Within DFT (PBE), PtInGa [F-43m] is found to have a single-crystal elastic constant C44 of 22.16 GPa, a ν (Hill average) of 0.395, an aggregate compressional wave velocity V_P of 3.477 km s⁻¹, a transverse sound velocity v_t of the polycrystalline aggregate of 1.446 km s⁻¹ and an elastic Debye temperature θ_D of 177.9 K.